Calculations on the zinc–beryllium complex (ZnGa–BeGa) in gallium nitride (GaN) (charge -1, spin 1/2, about C1 symmetry, nucleus: N with 1 Be at 1.81 Å, 2 Ga at 1.95 to 1.96 Å and 1 Zn at 2.30 Å, with the most spin) with PBEsol on HSE06 geometries yield an a$_{iso}$(¹⁴N) of 12.4 MHz, an axial part b of the ¹⁴N hyperfine interaction (A∥ = a$_{iso}$ + 2b) of 20.2 MHz, a C$_{Q}$(¹⁴N) of 2.76 MHz and a ∫(ρ↑ − ρ↓) dV over the atom's Voronoi cell of 0.436 electrons.
Calculations on the calcium–calcium complex (CaAl–CaAl) in aluminum nitride (AlN) (charge -1, spin 1/2, about Cs symmetry, nucleus: N with 4 Al at 1.87 to 1.91 Å, 2.83 Å from the atom with the most spin, mean of 2 alike) with r²SCAN on HSE06 geometries (remark: in a test radical the isotropic part was over 25% off the all-electron value) yield an a$_{iso}$(¹⁴N) of 4.78 MHz and an axial part b of the ¹⁴N hyperfine interaction (A∥ = a$_{iso}$ + 2b) of 2.88 MHz.
With r²SCAN on HSE06 geometries, we obtain for N on B's site next to a vacancy of B in h-BN (P63/mmc) (at the measured lattice, charge 0, spin 1/2, about Cs symmetry, nucleus: N with 3 N at 1.23 to 1.39 Å, part of the defect, 3.92 Å from the atom with the most spin) (remark: in a test radical the isotropic part was over 25% off the all-electron value) an a$_{iso}$(¹⁴N) of -0.81 MHz and an axial part b of the ¹⁴N hyperfine interaction (A∥ = a$_{iso}$ + 2b) of 0.23 MHz.
Calculations on an interstitial iridium atom (Ir$_{\mathrm{i}}$) in beta-silicon nitride (charge +2, spin 1/2, about Ci symmetry, nucleus: N with 3 Si at 1.75 to 1.76 Å and 1 Ir at 2.53 Å, 2.53 Å from the atom with the most spin, mean of 2 alike) with HSE06 yield an a$_{iso}$(¹⁴N) of 20.1 MHz, an axial part b of the ¹⁴N hyperfine interaction (A∥ = a$_{iso}$ + 2b) of 6.45 MHz, a C$_{Q}$(¹⁴N) of -1.20 MHz, an electric field gradient asymmetry parameter of 0.30, a ∫(ρ↑ − ρ↓) dV over the atom's Voronoi cell of 0.118 electrons and an integrated s spin density inside the atomic PAW sphere of 0.008 electrons.